## SrPdO(AsO4) in C2/c
r2SCAN shifted to the HSE06 gap results
photon energy hν at the 10 per micron onset of direct absorption: 1.60 eV
ideal solar conversion efficiency of a 0.5 micron thick PV cell without phonon-assisted absorption: 27.9 %

## HgSbF6 in P42/mcm
r2SCAN shifted to the HSE06 gap results
photon energy hν at the 10 per micron onset of direct absorption: 1.56 eV
ideal solar conversion efficiency of a 0.5 micron thick PV cell without phonon-assisted absorption: 15.7 %